* palladium(001)/yttrium fluoride (111) (β-YF3 structure): r2SCAN+rVV10 spacing 1.88 Å
* triiron silicide deposited on gallium phosphide (110): r2SCAN with HSE06 band edges (remark: this method failed a lab check: a barrier's change between two contacts on one III–V crystal; this method failed a lab check: a barrier's change between two nitrides or other such compounds on Si or Ge) electron barrier 0.98 eV, hole barrier 1.25 eV
* La₂Sb deposited on AlGaN₂(101̄0): r2SCAN with HSE06 band edges (remark: this method failed its lab check) electron barrier 1.41 eV, hole barrier 2.77 eV
* Fd-3m YIr2(100) on P21212 Pd7Se4(100): r2SCAN+rVV10 work of separation 3.49 J/m², shortest distance across 2.62 Å, contact potential -2.00 eV
* tungsten on an a-SiO₂ substrate: r2SCAN with HSE06 band edges (remark: a learned potential made the glass; doubtful) hole barrier 4.997 eV
* 1L bismuth oxyiodide contacted by gold(111): r2SCAN+rVV10 unrelaxed work of separation 0.434 J/m², spacing 3.159 Å, work function of the contact 5.272 eV, change of vacuum level on adding the sheet -0.750 eV
* β-Al₀.₅In₀.₅GaO₃/β-(Al₀.₇₅In₀.₂₅)₂O₃ heterojunction on a (2̄01) β-Al₀.₅In₀.₅GaO₃ substrate: a dielectric-dependent hybrid+SOC electron barrier from the first layer into the second 0.802 eV, calculated first layer's gap 4.688 eV, calculated second layer's gap 5.996 eV
* vanadium tetraphosphide deposited on zinc oxide (0001̄): r2SCAN with HSE06 band edges (remark: this method failed its lab check) electron barrier -0.17 eV, hole barrier 2.67 eV